DFT results

DD-PBE0 on HSE06 geometries gives Ga on In's site next to interstitial O in bixbyite In2O3 (Ia-3) (charge +1, spin 1/2, on the In site with 6 O at a mean 2.19 Å, about C1 symmetry, nucleus: In with 5 O at 2.07 to 2.20 Å, 2.96 Å from the atom with the most spin) (remark: the isotropic part lacks core polarization) a ¹¹⁵In isotropic hyperfine constant of -9.03 MHz and a b(¹¹⁵In) (A∥ = a + 2b) of 2.70 MHz.